DFT results

Crystal & Case & Theory & Remark & Oxygen-17 quadrupolar coupling C_Q [MHz] & EFG asymmetry parameter η \\
\hline
InGaZnO₄ quenched into the amorphous state at 3 K ps⁻¹ & O atom (of a hydroxyl; neighbours Zn at 1.96 Å (which has 4 O), In at 2.17 Å (6 O); H at 0.983 Å; 0.98 Å from the defect) at interstitial H (charge +1; as a hydroxyl; nearest metals Zn at 2.3 Å, Ga at 2.4 Å, In at 2.5 Å, In at 2.8 Å and Zn at 3.0 Å) & LAK on r2SCAN geometries & such values missed their lab check; a learned potential made the glass; includes a lasting rearrangement of the glass & -5.38 & 0.42 \\